Simulation summary

HfTa2W4 [R-3m] / DFT (r2SCAN) / computed energy band gap: 0.00 eV
InGaTiO<sub>5</sub> [No. 62] / DFT (r2SCAN) / density ρ: 5.85 g/cm3 / crystal binding energy relative to isolated atoms: 5.40 eV per atom
Cr<sub>3</sub>NiB<sub>6</sub> [No. 38] / DFT (r2SCAN) / density ρ: 5.83 g/cm3 / energy relative to competing phases: 22 meV per atom / crystal binding energy relative to isolated atoms: 5.53 eV per atom / D(E<sub>F</sub>): 0.40 per eV per atom
spinel MgSc<sub>2</sub>Se<sub>4</sub> [No. 227], (100) surface / r2SCAN+rVV10 / surface energy: 0.66 J/m^2